isolated Ti atom adsorbed at the B-type ledge of Ru(0001) (triangular microfacet geometry) by r2SCAN+rVV10 (remark: this method missed its lab check on barriers; the slab's magnetism may be an artefact) -> diffusion barrier for hopping along the lower step edge 0.223 eV